DFT results

A surface Hf atom (bonded to 6 O, and to O of the adsorbate; 1.8 Å below the adsorbate-free surface's top heavy atom; one of 2 alike) beside reacted hexafluoroacetylacetone (enol) (split into C5HF6O2 (on Hf) and H (on O)) on hydroxyl-covered monoclinic HfO<sub>2</sub>(-111) with OH densities of 2.3 nm⁻² (terminal) and 2.3 nm⁻² (bridging) (adsorbed at an areal density of 0.76/nm²) was studied in r2SCAN+rVV10 (remark: other products may be lower), where its shortest bond length Hf-O equals 2.06 Å, its longest bond length Hf-O equals 2.28 Å and its bond length Hf-O (to the adsorbate) equals 2.20 Å.